First-principles data

[r2SCAN] Sn₃TiMg₂O₁₀ (Cm) (remark: doubtful): hole mass (harmonic mean over directions) = 2.761 m_e
[r2SCAN] TaWO₄ (P4̄2₁m), F dopant on an O site (F(O)) (next to 2 Ta and 1 W), 1/16 substitution: lattice constant a = 4.942 Å, lattice constant c = 5.686 Å, mean distance from the doped site to its 3 nearest neighbours = 2.228 Å, change in volume per atom = 1.042 %
[PBE] WSSe (R3m), free-standing 2D crystal, 1-layer-thick film (remark: doubtful): ionization potential = 5.8 eV
[r2SCAN+rVV10] SnSi₂ (112̄0) surface (P3m1), hydrogen-terminated film, 8.3 Å thick: ionization potential = 4.8 eV
[PBE+D3] ordered BeSi₀.₂₅Ge₀.₇₅AsP (Cm): calculated band gap = 0.0 eV
[PBE] ordered CdS₀.₈Se₀.₂ (112̄0) surface (R3m), 8.5 Å thick layer: surface energy = 0.3 J/m²
[r2SCAN] C16 Zr2Ni (I4/mcm), Ag substituting for Ni, 25% Ag: density of states within about 0.4 eV of the Fermi level = 1.109 states/eV per atom
[r2SCAN] SnSi₉Ge₂ (Fmm2): density = 3.140 g/cm³, mean distance to the nearest neighbour = 2.381 Å, lattice constant a = 9.518 Å, lattice constant b = 11.80 Å, lattice constant c = 9.732 Å, mean distance from Sn to its 4 nearest neighbours = 2.577 Å